Simulation summary

1. B2 CoAl(110) (Pm-3m), 6.0 Å slab: PBE E_vac − EF 4.8 eV